First-principles data

Crystal & Symmetry & System & Functional & Surface energy [J m-2] \\
\hline
(0 1 0)-oriented DyIr₂B₂ surface & No. 70 & B termination above DyIr₂ & r2SCAN meta-GGA & 2.0 \\
tetragonal zirconium oxide sulfide & P4/nmm, No. 129 & (100) face, top layer ZrOS, then ZrOS & r2SCAN meta-GGA & 1.0 \\